Simulation summary

Within r2SCAN+D3(BJ)-ATM, a (100) slab of orthorhombic SrMgPd in Pnma (7.5 Å thick) is found to have a calculated band gap of 0.00 eV.
hexagonal Ti4InSiC2 in P-6m2 was studied in r2SCAN+SOC, where its calculated band gap equals 0.00 eV.